Simulation summary

kotulskite (PdTe) in P63/mmc, Ag substituting for Pd, 1 in 16 by PBEsol => substitutional energy 0.75 eV
AgCu2Al in P3m1, #156 by r2SCAN => N(E) within ~0.4 eV of EF 0.297 states/eV per atom
Co2GeSi in C2/m, (100) surface, 11.6 Å film by PBE => N(E) within ~0.2 eV of EF 0.678 states/eV per atom
CuCrF4 in Cmmm, (100) surface, 10.1 Å film by PBE (remark: doubtful) => net magnetization 0.62 Bohr magnetons per atom
MgCdZn4O6 in P3 by PBE (remark: doubtful: it includes the strain energy of another functional's geometry) => mixing energy relative to MgZn2O3 and CdZn2O3 in the P31m structure -5.826 meV/atom
TaMoCo6 in P-6m2, #187, Ni dopant on a Co site (NiCo) (site 2 of 2), substituted fraction x = 1/18 by PBE => N(E) within ~0.4 eV of EF 0.899 states/eV per atom, degree of spin polarisation around EF -5.90 %, total spin magnetic moment of the cell 4.245 μB, largest atomic spin magnetic moment 0.320 μB
BaPbTi2O6 in I4mm, #107 by r2SCAN => theoretical energy gap 2.35 eV
TaW in Cmmm, #65 by PBE => volume 17.0 Å³/atom
SnSi3 in Fmm2, (010) surface, 4.8 Å film, hydrogen-capped by HSE06@PBE => ionization energy 5.32 eV
Zr2TaAu in Ama2, #40 by PET-MAD-S 1.6 (machine-learned potential) => GH 59.94 GPa, E_Hill 156.1 GPa, Γ-point frequency of the computational cell's topmost phonon branch 244.7 cm^-1, mixing energy relative to Zr3Au and Ta3Au in the Pm-3n structure 24.71 meV/atom
beta-tin(IV) nitride in P6_3/m, #176, Ga dopant on a Sn site (GaSn), substituted fraction x = 1/12 by SCAN (remark: doubtful: the run may have ended in a false, metastable or unconverged electronic or spin state) => total spin magnetic moment of the cell 0.000 μB, largest atomic spin magnetic moment 0.000 μB
RuIr in P-6m2, #187, (11-20) surface, slab thickness = 8.1 Å by LDA => N(E) within ~0.2 eV of EF 1.531 states/eV per atom
HfSSe in P3m1, #156, two-dimensional crystal, 1L by PBE+D3(BJ) => cleaving energy 0.41 J/m^2
CdBeSeTe in P3m1, #156, (11-20) surface, slab thickness = 12.5 Å by PBE0@PBE => CBM depth below vacuum 3.35 eV
TaTiB4 in P6/mmm, #191, neutral Ti vacancy (VTi), 24-site supercell by PBE => N(E) within ~0.4 eV of EF 0.158 states/eV per atom
zincblende gallium(III) nitride in F-43m, #216, (110) surface, slab thickness = 4.8 Å by PBE (remark: doubtful: it includes the strain energy of another functional's geometry) => surface energy σ 1.88 J/m^2
strontium nitride chloride in R-3m, #166 by PBE => theoretical width of the largest electronic gap close to EF 1.940 eV, theoretical highest occupied to lowest unoccupied eigenvalue gap 1.940 eV
theta-aluminium oxide in C2/m, #12, (001) surface, slab thickness = 11.0 Å by PBEsol+D3 => CBM depth below vacuum 4.06 eV; vs measured: Al2O3 (phase not stated): electron affinity = 1 eV
Mg3Sn in Pm-3m, #221 by PBEsol => formation energy -0.17 eV/atom
Ta2CS in R-3m, #166, (11-20) surface, slab thickness = 8.1 Å by PBEsol => ⟨dNN⟩ 2.234 Å, z_max − z_min of the slab's atomic positions 6.693 Å, minimum interatomic distance 2.088 Å
TaMn2Al in Fm-3m, #225, (110) surface, slab thickness = 6.3 Å by LDA (remark: doubtful: it includes the strain energy of another functional's geometry) => surface energy σ 2.95 J/m^2
RuNiSi4 in P4/mmm, #123, (101) surface, slab thickness = 6.4 Å by PBEsol => surface energy σ 1.29 J/m^2
NaLiTaNbO6 in R3 by PBE (remark: doubtful: it includes the strain energy of another functional's geometry) => formation energy -2.57 eV/atom
NiAl4 in R-3m, #166, (10-11) surface, slab thickness = 7.3 Å by EAM (force field) => surface energy σ 1.09 J/m^2
MgPb3Se4 in R-3m, #166, neutral Mg vacancy (VMg), 32-site supercell, all Δμ = 0 relative to the elemental phases by PBE => formation enthalpy 3.22 eV
calcium magnesium silicide in Pnma, #62, (001) surface, slab thickness = 8.2 Å by HSE06 => CBM depth below vacuum 2.26 eV
ordered Ge0.2Si0.8 in R-3m, #166 by LDA (VWN) => theoretical width of the largest electronic gap close to EF 0.442 eV, theoretical highest occupied to lowest unoccupied eigenvalue gap 0.442 eV; vs measured: Ge0.2Si0.8 (alloy, amorphous): optical gap = 1.62 eV (film, hydrogenated (a-Si1-xGex:H), glow discharge)
L12 LaTl3, (111) surface, slab thickness = 11.1 Å by PBE => work function 3.45 eV
Mg5CdSe4S2 in Cm, #8 by GLLB-SC => reciprocal of the direction-averaged inverse hole effective mass 0.706 m_e
CsCd4P3 in R-3m, #166, (11-20) surface, slab thickness = 8.7 Å by PBEsol => theoretical minimum direct energy gap 0.444 eV
ZrWAl6 in C2/m, neutral Zr-on-Al antisite (next to 8 Al, 2 W and 2 Zr), under +1% of biaxial strain in the (001) plane ({101} on the underlying tetragonal axes), 24-atom cell, from the pure elements by MACE-MPA-0 (machine-learned potential) => formation enthalpy 0.81 eV
Ta3CrTe8, two-dimensional crystal by PBE (remark: not the ground state) => net magnetization 0.22 Bohr magnetons per atom